DFT results

| Crystal | Symmetry | Functional | Remark | Energy relative to the R3m (form 1) phase [meV/atom] |
|---|---|---|---|---|
| 4H-ZnS | P63mc | LDA | doubtful: it includes the strain energy of another functional's geometry | -0.11 |